* BaSb3 (C2/m), Bi substituting for Sb (3-fold site), 1 in 24: HSE06 ΔE_sub 0.15 eV
* thortveitite-type calcium pyroarsenate (C2/m, monoclinic), substitutional selenium on the oxygen site (site 1 of 3), 1 in every 21 substituted: PBEsol (remark: doubtful: the cell's symmetry or starting geometry may have kept it from a lower structure) ΔE_sub 3.65 eV
* tetragonal Zr₂AuAg (I4/mmm, tetragonal), substitutional cadmium on the gold site, 1 in every 8 substituted: LDA (remark: doubtful: it includes the strain energy of another functional's geometry) ΔE_sub 0.84 eV
* rhombohedral Y₆UO₁₂ (R3̄, rhombohedral), substitutional sulfur on the oxygen site (4-fold site), 1 in every 24 substituted: MACE-MPA-0 (machine-learned potential) ΔE_sub 4.09 eV
* B1 tantalum carbide, substitutional copper on the tantalum site, 1 in every 16 substituted: r2SCAN+SOC (remark: doubtful) ΔE_sub 4.40 eV
* monoclinic HfW₂TiSi₄ (Pm, monoclinic), substitutional aluminum on the silicon site (site 1 of 4), 1 in every 16 substituted: LDA (remark: doubtful: it includes the strain energy of another functional's geometry) ΔE_sub 0.77 eV
* Rb2KInF6 (I4/m), Si substituting for In, 1 in 4: r2SCAN ΔE_sub -0.39 eV
* GaAl7Sb8 (P3m1), Ti substituting for Al (site 3 of 7), 1 in 21: PBEsol ΔE_sub 1.17 eV
* W2Mo2STe7 (P3m1), Nb substituting for W (next to 6 Te), 1 in 6: rVV10 ΔE_sub -1.07 eV
* Sc2CrC2 (C2/m), Ti substituting for Sc (4-fold site), 1 in 12: SevenNet-0 (machine-learned potential) ΔE_sub -0.21 eV
* cubic Pd₇In (Fm3̄m, cubic), substitutional mercury on the indium site, 1 in every 4 substituted: HSE06 ΔE_sub 1.51 eV
* A15 Nb₃Pt, substitutional lithium on the niobium site, 1 in every 24 substituted: r2SCAN ΔE_sub 0.72 eV
* tetragonal MnIr₄Ga₃ (I4/mmm, tetragonal), substitutional cobalt on the manganese site, 1 in every 4 substituted: PET-OMat-S (machine-learned potential) ΔE_sub 1.00 eV
* hexagonal WC (P-6m2), Ti substituting for W, 1 in 18: r2SCAN ΔE_sub 0.15 eV
* ilmenite-type zinc metasilicate (R3̄, rhombohedral), substitutional cadmium on the zinc site, 1 in every 8 substituted: HSE06 (remark: doubtful: it includes the strain energy of another functional's geometry) ΔE_sub 1.34 eV
* cubic Nb₃Ni (Pm3̄n, cubic), substitutional copper on the nickel site, 1 in every 8 substituted: HSE06 ΔE_sub 0.58 eV
* rhombohedral Zr₂PdAl₃ (R3̄m, rhombohedral), substitutional titanium on the zirconium site, 1 in every 8 substituted: PET-MAD-S 1.6 (machine-learned potential) ΔE_sub 0.53 eV
* WAl5 (P6322), Sn substituting for Al (site 1 of 3), 1 in 30: HSE06 ΔE_sub 1.61 eV
* orthorhombic CaIrInGa₂Al (Pmma, orthorhombic), substitutional zirconium on the calcium site, 1 in every 4 substituted: PET-OMAD-S (machine-learned potential) ΔE_sub 0.78 eV
* monoclinic hafnium disilicide (C2/c, monoclinic), substitutional aluminum on the hafnium site, 1 in every 10 substituted: PBEsol ΔE_sub 3.57 eV
* CdC4N2H4Cl2 (C2/m), Br substituting for Cl, 1 in 4: PBEsol+D3 (remark: doubtful: it includes the strain energy of another functional's geometry) ΔE_sub 0.26 eV
* LaRhGa (P4/nmm), Pb substituting for Ga, 1 in 8: PBEsol ΔE_sub 0.77 eV
* monoclinic KEuSiS₄ (P2₁/m, monoclinic), substitutional antimony on the silicon site, 1 in every 4 substituted: PET-OMat-S (machine-learned potential) ΔE_sub 1.76 eV
* tetragonal Y₂CoAg (P4/mmm, tetragonal), substitutional aluminum on the cobalt site, 1 in every 8 substituted: PET-OMat-S (machine-learned potential) ΔE_sub -0.29 eV
* trigonal ZrNb₃Al₂C₂ (P3m1, trigonal), substitutional boron on the carbon site (next to 3 Nb and 3 Zr), 1 in every 8 substituted: HSE06 (remark: doubtful) ΔE_sub 0.79 eV
* tetragonal ordered In₀.₆Ga₀.₄N (I4̄m2, tetragonal), substitutional aluminum on the gallium site, 1 in every 10 substituted: r2SCAN+D3(BJ)-ATM ΔE_sub -1.82 eV
* Rh3S8 (R-3), Br substituting for S (4-fold site), 1 in 24: MS-B86bl (remark: doubtful: it includes the strain energy of another functional's geometry) ΔE_sub 1.19 eV
* SnSi4C5 (Cm), Al substituting for Si (site 1 of 4), 1 in 12: AM05 (remark: doubtful: it includes the strain energy of another functional's geometry) ΔE_sub 1.55 eV
* Ta2AlC MAX phase (P63/mmc), Li substituting for Ta, 1 in 16: r2SCAN+rVV10 (remark: doubtful) ΔE_sub 1.61 eV
* Al5As3Sb2 (Cm), Bi substituting for Sb (site 1 of 2), 1 in 6: HSE06 (remark: doubtful: it includes the strain energy of another functional's geometry) ΔE_sub 0.61 eV
* hexagonal niobium diselenide (P6₃/mmc, hexagonal), substitutional zinc on the niobium site (site 1 of 2), 1 in every 12 substituted: rVV10 ΔE_sub 2.36 eV
* triclinic In₄GaBAs₆ (P1, triclinic), substitutional aluminum on the boron site, 1 in every 4 substituted: PBEsol ΔE_sub -2.61 eV